First-principles data

AK13 gives cubic spinel Ge₃N₄ an electron effective mass of 0.22 m_e.